Computed values

Formula & Case & Method & N 2p character of the excess-electron orbital in the rearranged anion [%] & Pt 5d character of the excess-electron orbital in the rearranged anion [%] & H 1s character of the excess-electron orbital in the rearranged anion [%] & O 2p character of the excess-electron orbital in the rearranged anion [%] & ⟨r²⟩^(1/2) of the extra electron's orbital in the rearranged anion [Å] \\
\hline
gaseous Pt(OH)(Me-amd) & name: (N,N'-dimethylacetamidinato)(hydroxo)platinum & ωB97M-V//ωB97X-D3(BJ) & 55 & 31 & 6 & 6 & 2.2 \\